Calculated properties

r²SCAN predicts that orthorhombic Ga2NiY in #63 has an ε1 at 633 nm of -5.7 and an absorptive part ε2 of the complex permittivity for 633 nm light of 21. r²SCAN predicts that orthorhombic Al2Cu5Si in #55 has an ε1 at 633 nm of -12 and an absorptive part ε2 of the complex permittivity for 633 nm light of 21.